Computed values

We ran PBEsol ΔSCF on r²SCAN+rVV10 geometries on a surface Hf atom (bonded to 6 O, and to O of the adsorbate; 1.3 Å below the adsorbate-free surface's top heavy atom; one of 2 alike) beside reacted HCOOH (split into CHO2 (on Hf) and H (on O)) on bare monoclinic HfO2(-111) (coverage 0.76 per nm²) (remark: its lab check passed, but had no case like this; other products may be lower; less sure for a transition metal in a compound) and found that its XPS chemical shift of Hf 4f7/2 from the substrate component is 0.10 eV.
When a Hf atom (in C6H17HfN2Se; bonded to 2 N and Se, and to 2 O of the surface) of the adsorbed product of the step O-Hf(NEtMe)3* + H2Se → O-Hf(NEtMe)2(SeH)* + HNEtMe (earlier: Hf(NEtMe)4 binds at O-H and loses NEtMe as HNEtMe) on α-cristobalite SiO2(101) with 4.9 single silanols per nm² (coverage 0.61 per nm²) is calculated with HSE06 ΔSCF on r²SCAN+rVV10 geometries (remark: not checked against measurements; the product may have lower forms; less sure for a transition metal in a compound), the hafnium 4f7/2 photoemission binding-energy shift ΔE_b, referenced to Hf bound to 4 N in tetrakis(ethylmethylamino)hafnium gas is 0.89 eV.